Calculations on an O atom (bonded to 2 Ga and 2 Zn; 2.61 Å from the defect) at an O vacancy (charge 0; the missing O was bonded to 1 In, 2 Ga and 1 Zn; nearest metals In at 1.2 Å, Ga at 1.7 Å, Ga at 2.3 Å, Zn at 2.6 Å and In at 3.6 Å) in amorphous InGaZnO4 cooled from the melt at 270 K/ps with LAK on r2SCAN geometries (remark: such values missed their lab check; a learned potential made the glass) yield a quadrupole coupling C_Q of ¹⁷O of 3.15 MHz.